DFT results

HSE06 hybrid DFT predicts that C replacing O in the TiN(001)/m-ZrO$_{2}$(010)/TiN(001) MIM stack (3.1 Å from the electrode's outer plane at interface 1, in the monoclinic ZrO2, at a site bonded to 1 Ti + 2 Zr, 9.2×10¹³ per cm²) (remark: one site in one model; the defect moves or rebonds away from this site; includes a wider rearrangement of the stack; not checked against measurements) has a formation energy E$_{form}$ at the metal electrode's Fermi level (chemical potentials from graphite and the O$_{2}$ molecule) of 5.90 eV.